DFT results

formula	symmetry	system	functional	minimum optical phonon frequency ω_min at the Γ point (imaginary modes negative) [cm^-1]	average high-frequency dielectric constant	long-wavelength index of refraction (isotropic average)
BaMgPH	P63mc	-3% biaxial strain in the (0001) plane, other dimensions held	r2SCAN	70.29	6.207	2.491